| Compound | Case | Method | Remark | (0/-1) transition level above the valence band maximum under -2% biaxial (001) in-plane strain, for the lowest-energy orientation [eV] | (0/-1) transition level above the valence band maximum under +2% biaxial (001) in-plane strain, for the lowest-energy orientation [eV] |
|---|---|---|---|---|---|
| Si | V$_\text{Si}$–Sb$_\text{Si}$ center, lowest-energy configuration for each charge state | HSE06 | the spin is unsure; a charge isn't stable at this strain | 0.938 | 0.804 |